Calculated properties

Within MACE-MPA-0+D3(BJ) (machine-learned potential), Zr3GeO8 [Amm2] is found to have a ΔEf of -3.04 eV/atom. Within revPBE+D3(BJ), B3 In1 N4 [P3m1] is found to have a ΔEf of -0.28 eV/atom. Within PBE+D4, Cd2 Hg1 Te3 [P3m1] (remark: doubtful: it includes the strain energy of another functional's geometry) is found to have a ΔEf of -0.26 eV/atom. Fe2 Pb2 Sm1 [I4/mmm] was studied in SevenNet-0 (machine-learned potential), where its ΔEf equals 0.12 eV/atom. Within SCAN, Ge1 S1 Sn1 Te1 [P4/mmm] (remark: doubtful: it includes the strain energy of another functional's geometry) is found to have a ΔEf of -0.05 eV/atom. Mg1 Se4 Si1 Zn1 [C2/m] was studied in SevenNet-0 (machine-learned potential), where its ΔEf equals -0.54 eV/atom. Within r²SCAN, Al1 As5 In5 P1 [Pm] is found to have a ΔEf of -0.42 eV/atom. Within SevenNet-l3i5 (machine-learned potential), C1 N5 Ta7 W1 [Amm2] is found to have a ΔEf of -0.76 eV/atom. Within BLYP, Na1 O10 Ta3 Zn2 [P4/mmm] (remark: doubtful: it includes the strain energy of another functional's geometry) is found to have a ΔEf of -2.33 eV/atom. Within PBE+U, Al2 Eu1 Ge2 O8 [P-3] is found to have a ΔEf of -2.87 eV/atom. Co2 O1 S1 [R-3m] (ferromagnetically ordered) was studied in LDA (remark: doubtful: it includes the strain energy of another functional's geometry), where its ΔEf equals -0.46 eV/atom. Ag1 Cu1 Ti2 [P4mm] was studied in PBEsol, where its ΔEf equals -0.09 eV/atom. Within PBE, C1 Fe5 Si1 [Cmcm] is found to have a ΔEf of -0.16 eV/atom. Within PBE, O3 Si1 Zn1 [Ibam] (initial symmetry C2/c) is found to have a ΔEf of -2.22 eV/atom. Experiment gives O3 Si1 Zn1 (phase not stated) a formation enthalpy of -1263 kJ/mol (298 K). Al2 Ni3 Ti1 [P-3m1] was studied in PBE (remark: doubtful: it includes the strain energy of another functional's geometry), where its ΔEf equals -0.60 eV/atom. Within PBE, Hf2 S1 Se5 Zr1 [P3m1] (remark: doubtful: it includes the strain energy of another functional's geometry) is found to have a ΔEf of -1.37 eV/atom. BaB3C5 [Amm2] was studied in PBEsol, where its ΔEf equals 0.02 eV/atom. Within WC, Pt1 Sn1 Te4 [P-3m1] (remark: doubtful: it includes the strain energy of another functional's geometry) is found to have a ΔEf of -0.21 eV/atom. Within PBEsol, marcasite RuP2 is found to have a ΔEf of -0.70 eV/atom. ScGa3O6 [R3] was studied in PBEsol, where its ΔEf equals -2.28 eV/atom. Within PET-OMat-S (machine-learned potential), HfZrMo4N6 [C2/m] is found to have a ΔEf of -0.75 eV/atom. S3 Te1 Zn4 [Cm] was studied in MACE-MPA-0 (machine-learned potential), where its ΔEf equals -0.68 eV/atom. Within MACE-MPA-0 (machine-learned potential), Nb2 S5 [Pmm2] is found to have a ΔEf of -0.56 eV/atom. F3 Y1 [Fm-3m] was studied in WC, where its ΔEf equals -4.04 eV/atom. In experiments on F3 Y1 (orthorhombic, Pnma), the formation enthalpy is -1718 kJ/mol.